At the PET-OMat-S+D3(BJ) (machine-learned potential) level, monoclinic CuAuK₂S₂ in C2/m, No. 12 shows a G_VRH of 8.86 GPa, a polycrystalline Young's modulus (Hill) of 23.31 GPa, a Poisson's ratio ν_H in the Hill approximation of 0.315, a polycrystalline longitudinal sound velocity of 2.850 km/s, a S-wave velocity of the polycrystalline material of 1.481 km/s and a Debye temperature Θ_D from the average sound velocity of 163.3 K. At the SG4 level, rhombohedral W₃Ti₂ in R-3m, No. 166 (remark: without LO-TO splitting) shows a highest phonon wavenumber at q = 0 (without LO–TO splitting) of 278 cm⁻¹. At the HSE06 level, NiAuAgIn in I-4m2 shows a calculated band gap of 0.00 eV. According to PBEsol, monoclinic Sr₆S₅Se in C2/m, No. 12 has a formation enthalpy of -2.19 eV/atom. At the PET-MAD-S 1.6 (machine-learned potential) level, monoclinic Sn₂PdAg₅Mg₄ in Cm, No. 8 shows a compression modulus of 73 GPa. According to r2SCAN+SOC, tetragonal Bi₂V₂ZrSc in I4mm, No. 107 has a mean atomic volume of 20.7 Å^3/atom. According to HSE06, orthorhombic TaSnGe₂ in Pmc2₁, No. 26 has a calculated band gap of 0.00 eV. At the r²SCAN level, tetragonal ZnCo₄La₂Ge₃ in P-4m2, No. 115 shows a lowest zone-centre optic mode frequency (negative when imaginary) of 81.19 cm⁻¹. According to HSE06+D3(BJ), O1-NiO2 in P-3m1 (+0.75% uniaxial strain along [1-100]) has a calculated band gap of 2.29 eV. According to r²SCAN, tetragonal ZnAu₂Cu in P4/mmm, No. 123 has a ρ_calc of 14.41 g/cm^3, an average nearest-neighbor distance ⟨d_NN⟩ of 2.721 Å, a unit-cell edge length a of 4.111 Å, a c-axis lattice parameter of 3.565 Å and an average nearest-neighbor distance at the 12-coordinate Cu site of 2.783 Å. According to PET-OMat-S (machine-learned potential), cubic Zn₂AgHf in F-43m, No. 216 (remark: without LO-TO splitting) has a highest phonon wavenumber at q = 0 (without LO–TO splitting) of 162 cm⁻¹. At the PBEsol level, rhombohedral In₅N₂P₂Sb in R3m, No. 160 shows a mean atomic volume of 22.6 Å^3/atom. At the r2SCAN+rVV10 level, monoclinic In₂Al₂ZnCdO₈ in Cm, No. 8 shows a m_e* of 0.27 mₑ. At the vdW-DF level, rhombohedral LaRbSe₂ in R-3m, No. 166 shows a calculated band gap of 2.39 eV. At the PBEsol level, triclinic AuAsS₂ in P-1, No. 2 shows a static ε_r of 22.0. According to M06-HF, rhombohedral InSbO₃ in R3m, No. 160 has a calculated band gap of 11.04 eV. According to r²SCAN, rhombohedral W₃N₂ in R-3m, No. 166 has a mean density of states in a window of roughly ±0.2 eV centred on E_F of 0.464 states/eV per atom. According to HSE06, monoclinic Zn₂Ca₂SeTe₃ in Cm, No. 8 has a calculated band gap of 1.78 eV. According to r²SCAN, CsRbThGeS4 in P2/m has a hole effective mass (harmonic mean over directions) of 0.668 mₑ. According to PBEsol+SOC, hexagonal VCsCl₃ in P6₃/mmc, No. 194 (remark: not the ground state) has a total magnetic moment per atom of 0.60 μB/atom. At the r²SCAN level, monoclinic CdZn₂C₃N₆ in C2/m, No. 12 (remark: doubtful) shows a hole effective mass (harmonic mean over directions) of 0.857 mₑ. According to r²SCAN, monoclinic Sn₂Ge₂PAs₃ in C2, No. 5 has a mean atomic volume of 24.9 Å^3/atom. At the HISS level, tetragonal Ga₂YGe₂ in I4/mmm, No. 139 shows a mean atomic volume of 20.2 Å^3/atom. According to r²SCAN, cubic Al₄Rh₃Cu in Im-3m, No. 229 (remark: doubtful: the cell and its end members may not have kept one structure) has a mixing enthalpy with respect to Pm-3m RhAl and Pm-3m CuAl of 5.406 meV atom⁻¹. According to SCAN, tetragonal Ga₂ZnIr₃ in P4/mmm, No. 123 has a mean density of states in a window of roughly ±0.2 eV centred on E_F of 0.155 states/eV per atom. According to r²SCAN, monoclinic AgCu₃Ba₂O₄ in C2/m, No. 12 has a calculated minimum direct energy gap of 1.875 eV. At the PBEsol level, monoclinic SbGa₃Se₄Te₂ in Cm, No. 8 shows a m_e* of 0.46 mₑ. According to MACE-MPA-0 (machine-learned potential), KGeO6I in P312 (-1.2% uniaxial strain along [1-100]) has an E_strained − E_unstrained of 0.954 meV atom⁻¹ and a σ_uniaxial (tensile > 0) of -1.630 GPa. At the AM05 level, hexagonal Zr₂S in P6₃/mmc, No. 194 shows a mean atomic volume of 19.8 Å^3/atom. According to SevenNet-l3i5 (machine-learned potential), cubic TiHf₃CN₃ in Pm-3m, No. 221 has a mean atomic volume of 11.5 Å^3/atom. At the r²SCAN level, tetragonal Nb₄Ta₂TiZrGe₄ in I4mm, No. 107 shows a formation enthalpy of -0.50 eV/atom. At the BEEF-vdW level, Ba2BiTaO6 in C2/m shows a mean atomic volume of 16.3 Å^3/atom.